{"compound": "Mo", "space_group": "#229", "system": "free-standing (110) slab, 1.78 nm thick,, 8-atomic-layer slab, ordered F adsorption on the top side at a coverage of 7.1 × 10¹⁴ atoms/cm², conduction along [001] at 300 K", "method": "DFT (r2SCAN)", "remark": "not checked against measurements", "ballistic-limit G/W (chemical potential shift Δμ = -0.2 eV) [G₀/nm]": 23.7, "ballistic-limit G/W (chemical potential shift Δμ = -0.1 eV) [G₀/nm]": 24.2, "ballistic-limit G/W (chemical potential shift Δμ = +0.1 eV) [G₀/nm]": 23.2, "ballistic-limit G/W (chemical potential shift Δμ = +0.2 eV) [G₀/nm]": 24.0}
{"compound": "Rh", "space_group": "#225", "system": "free-standing (111) slab, 1.1 nm thick,, 5-atomic-layer slab, ordered Cl adsorption on the top side at a coverage of 8 × 10¹⁴ atoms/cm², conduction along [10-1] at 300 K", "method": "PBEsol on rescaled r²SCAN geometries", "remark": "not checked against measurements; the adsorbed atoms are so close that they probably repel and overlap", "ballistic conductance normalised to width [G₀/nm]": 21.8, "specific ballistic conductance G_b/A [×10¹⁵ S/m²]": 1.55, "ballistic conductance per unit area normalised by its bulk value": 0.666, "CRTA conductivity divided by the bulk value at identical τ": 0.443}
{"compound": "MoP", "space_group": "P-6m2", "system": "free-standing 0.84 nm thick (10-10) film, 6 atomic layers, unlike faces with the top one P-terminated, with 9.7 F atoms/nm² adsorbed in an ordered layer on the top face, 300 K, current along [1-210]", "method": "PBEsol on rescaled r²SCAN geometries", "remark": "not checked against measurements", "ballistic conductance normalised to width [G₀/nm]": 7.71, "specific ballistic conductance G_b/A [×10¹⁵ S/m²]": 0.716, "ballistic conductance per unit area normalised by its bulk value": 1.14, "CRTA conductivity divided by the bulk value at identical τ": 0.723, "G_bal/G_bal,clean along the same crystal direction": 0.970}
{"compound": "Cu", "space_group": "Fm-3m", "system": "free-standing 0.25 nm thick (110) film, 2 atomic layers, 300 K, current along [001]", "method": "RPBE on rescaled r²SCAN geometries", "remark": "not checked against measurements", "ballistic-limit G/W (chemical potential shift Δμ = -0.2 eV) [G₀/nm]": 3.78, "ballistic-limit G/W (chemical potential shift Δμ = -0.1 eV) [G₀/nm]": 4.05, "ballistic-limit G/W (chemical potential shift Δμ = +0.1 eV) [G₀/nm]": 4.42, "ballistic-limit G/W (chemical potential shift Δμ = +0.2 eV) [G₀/nm]": 4.59}
{"compound": "nickel silicide (NiSi)", "space_group": "#62", "system": "free-standing (001) slab, 0.84 nm thick,, 12 atomic planes, both sides ending in Si 0.59 Å above the adjacent Ni plane as cut, ordered F overlayer adsorbed on the upper side at 5.9 atoms nm⁻², current in the [010] direction at 300 K", "method": "DFT (r2SCAN)", "remark": "not checked against measurements", "ballistic conductance normalised to width [G₀/nm]": 5.79, "specific ballistic conductance G_b/A [×10¹⁵ S/m²]": 0.537, "ballistic conductance per unit area normalised by its bulk value": 0.948, "CRTA conductivity divided by the bulk value at identical τ": 0.768}
{"compound": "W", "space_group": "#229", "system": "free-standing (111) slab, 1.19 nm thick,, conduction along [1-21] at 300 K, 13 atomic planes thick", "method": "RPBE on rescaled r²SCAN geometries", "remark": "not checked against measurements", "ballistic-limit G/W (chemical potential shift Δμ = -0.2 eV) [G₀/nm]": 8.53, "ballistic-limit G/W (chemical potential shift Δμ = -0.1 eV) [G₀/nm]": 7.11, "ballistic-limit G/W (chemical potential shift Δμ = +0.1 eV) [G₀/nm]": 6.60, "ballistic-limit G/W (chemical potential shift Δμ = +0.2 eV) [G₀/nm]": 5.65}
{"compound": "cobalt silicide (CoSi2)", "space_group": "#225", "system": "free-standing (111) slab, 1.53 nm thick,, 15-atomic-layer slab, both surfaces Si-terminated, unrelaxed spacing of 0.77 Å to the subsurface Co layer, T = 300 K, transport along [1-21]", "method": "RPBE on rescaled r²SCAN geometries", "remark": "not checked against measurements", "ballistic-limit G/W (chemical potential shift Δμ = -0.2 eV) [G₀/nm]": 16.6, "ballistic-limit G/W (chemical potential shift Δμ = -0.1 eV) [G₀/nm]": 15.8, "ballistic-limit G/W (chemical potential shift Δμ = +0.1 eV) [G₀/nm]": 14.9, "ballistic-limit G/W (chemical potential shift Δμ = +0.2 eV) [G₀/nm]": 13.1}
{"compound": "Ru-Al compound RuAl", "space_group": "#221", "system": "free-standing (110) slab, 1.05 nm thick,, conduction along [001] at 300 K, 5 atomic planes thick", "method": "DFT (r2SCAN)", "remark": "not checked against measurements; magnetic here, unlike the bulk, perhaps spuriously; functionals differ widely on its moments", "ballistic conductance normalised to width [G₀/nm]": 15.3, "specific ballistic conductance G_b/A [×10¹⁵ S/m²]": 1.13, "ballistic conductance per unit area normalised by its bulk value": 0.888, "CRTA conductivity divided by the bulk value at identical τ": 0.689, "majority-spin fraction of the ballistic conductance [%]": 48}
{"compound": "Al", "space_group": "#225", "system": "free-standing (111) slab, 1.15 nm thick,, 5-atomic-layer slab, ordered H adsorption on the top side at a coverage of 7.3 × 10¹⁴ atoms/cm², conduction along [10-1] at 300 K", "method": "RPBE on rescaled r²SCAN geometries", "remark": "not checked against measurements", "ballistic-limit G/W (chemical potential shift Δμ = -0.2 eV) [G₀/nm]": 14.5, "ballistic-limit G/W (chemical potential shift Δμ = -0.1 eV) [G₀/nm]": 14.6, "ballistic-limit G/W (chemical potential shift Δμ = +0.1 eV) [G₀/nm]": 15.5, "ballistic-limit G/W (chemical potential shift Δμ = +0.2 eV) [G₀/nm]": 15.4}
{"compound": "Cu-Al compound CuAl2", "space_group": "#140", "system": "free-standing (110) slab, 1.84 nm thick,, 17 atomic planes thick, aluminum outermost on each side, initially 1.35 Å from the aluminum plane beneath, conduction along [001] at 300 K", "method": "RPBE on rescaled r²SCAN geometries", "remark": "not checked against measurements", "ballistic conductance normalised to width [G₀/nm]": 21.0, "specific ballistic conductance G_b/A [×10¹⁵ S/m²]": 0.866, "ballistic conductance per unit area normalised by its bulk value": 0.767, "CRTA conductivity divided by the bulk value at identical τ": 0.570}
{"compound": "Ni-Al compound NiAl", "space_group": "#221", "system": "free-standing (100) slab, 0.72 nm thick,, 5 atomic layers thick, Al-terminated top and bottom, top side covered with 6.1 ordered F adatoms per nm², current in the [010] direction at 300 K", "method": "DFT (r2SCAN)", "remark": "not checked against measurements", "ballistic conductance normalised to width [G₀/nm]": 7.03, "specific ballistic conductance G_b/A [×10¹⁵ S/m²]": 0.762, "ballistic conductance per unit area normalised by its bulk value": 0.771, "CRTA conductivity divided by the bulk value at identical τ": 0.857}
{"compound": "Ir", "space_group": "Fm-3m", "system": "free-standing 1.33 nm thick (111) film, 6 atomic layers, 300 K, current along [10-1]", "method": "PBEsol on rescaled r²SCAN geometries", "remark": "not checked against measurements", "ballistic conductance normalised to width [G₀/nm]": 31.0, "specific ballistic conductance G_b/A [×10¹⁵ S/m²]": 1.81, "ballistic conductance per unit area normalised by its bulk value": 0.885, "CRTA conductivity divided by the bulk value at identical τ": 0.676}
{"compound": "tantalum nitride (TaN)", "space_group": "#187", "system": "free-standing (10-10) slab, 0.51 nm thick,, Ta-terminated upper face, dissimilar lower face, 4 atomic layers, I ∥ [0001] at 300 K", "method": "PBEsol on rescaled r²SCAN geometries", "remark": "not checked against measurements; a lower magnetic state may have been missed", "ballistic-limit G/W (chemical potential shift Δμ = -0.2 eV) [G₀/nm]": 6.97, "ballistic-limit G/W (chemical potential shift Δμ = -0.1 eV) [G₀/nm]": 5.35, "ballistic-limit G/W (chemical potential shift Δμ = +0.1 eV) [G₀/nm]": 4.49, "ballistic-limit G/W (chemical potential shift Δμ = +0.2 eV) [G₀/nm]": 4.64}
{"compound": "Ag", "space_group": "#225", "system": "free-standing (111) slab, 1.9 nm thick,, conduction along [10-1] at 300 K, 8 atomic planes thick", "method": "PBEsol on rescaled r²SCAN geometries", "remark": "not checked against measurements", "ballistic-limit G/W (chemical potential shift Δμ = -0.2 eV) [G₀/nm]": 21.6, "ballistic-limit G/W (chemical potential shift Δμ = -0.1 eV) [G₀/nm]": 21.9, "ballistic-limit G/W (chemical potential shift Δμ = +0.1 eV) [G₀/nm]": 22.6, "ballistic-limit G/W (chemical potential shift Δμ = +0.2 eV) [G₀/nm]": 22.8}
{"compound": "niobium arsenide (NbAs)", "space_group": "#109", "system": "free-standing (100) slab, 0.69 nm thick,, 4-atomic-layer slab, ordered H adsorption on the top side at a coverage of 2.4 × 10¹⁴ atoms/cm², conduction along [001] at 300 K", "method": "DFT (r2SCAN)", "remark": "not checked against measurements; a slightly lower magnetic state may exist", "ballistic-limit G/W (chemical potential shift Δμ = -0.2 eV) [G₀/nm]": 0.875, "ballistic-limit G/W (chemical potential shift Δμ = -0.1 eV) [G₀/nm]": 1.57, "ballistic-limit G/W (chemical potential shift Δμ = +0.1 eV) [G₀/nm]": 2.36, "ballistic-limit G/W (chemical potential shift Δμ = +0.2 eV) [G₀/nm]": 2.06}
{"compound": "Ru", "space_group": "#194", "system": "free-standing (10-10) slab, 1.88 nm thick,, 16 atomic planes, top and bottom Ru-terminated and truncated 0.78 Å above the next plane, [1-210] transport at 300 K", "method": "PBEsol on rescaled r²SCAN geometries", "remark": "not checked against measurements; functionals differ widely on its moments", "ballistic conductance normalised to width [G₀/nm]": 31.5, "specific ballistic conductance G_b/A [×10¹⁵ S/m²]": 1.31, "ballistic conductance per unit area normalised by its bulk value": 0.890, "CRTA conductivity divided by the bulk value at identical τ": 0.678, "majority-spin fraction of the ballistic conductance [%]": 50}